Calculated properties

formula & symmetry & functional & computed band gap [eV] & experimental value \\
\hline
MnIr2Al4 & Immm & hybrid DFT (HSE06) & 0.00 & - \\
Cs2KB6O10Br & Cm & hybrid DFT (HSE06) & 6.51 & - \\
Yb2ScTaO6 & R3 & DFT (r2SCAN) & 0.46 & - \\
MgSc2ZrTe6 & P-31m & r2SCAN+rVV10 & 0.58 & - \\
Sr3Cd3Si4O14 & P1 & DFT (r2SCAN) & 3.37 & - \\
Si11C13 & Cm & hybrid DFT (HSE06) & 1.46 & - \\
orthorhombic indium monosulfide & Pnnm & hybrid DFT (HSE06) & 1.80 & band gap = 2.07 eV (β, orthorhombic, indirect) \\
ZrW3N6 & P63/mcm & DFT (r2SCAN) & 0.00 & - \\
HgZn5O6 & P31m & DD-RSH-CAM with spin-orbit coupling & 2.30 & - \\
Ta3VN4 & P-6m2 & DFT (r2SCAN) & 0.00 & - \\
CsMg4SbTe3 & P21 & hybrid DFT (HSE06) & 2.58 & - \\
Ti2TcAl & Pmma & DFT (r2SCAN) & 0.00 & - \\